Simulation summary

r2SCAN+rVV10 run on clean Al(111) surface, surface Al atom (bonded to 8 Al, and to W of the adsorbate; 0.2 Å below the adsorbate-free surface's top heavy atom) beside the adsorbed product of the step WF6 → WF5* + F*, surface coverage 0.91 nm⁻² (remark: the product may have lower forms) finished: Al-Al bond length (min) = 2.68 angstrom, upper end of the Al–Al bond-length range = 2.86 angstrom, interatomic distance of the Al-W bond (substrate to adsorbate) = 2.60 angstrom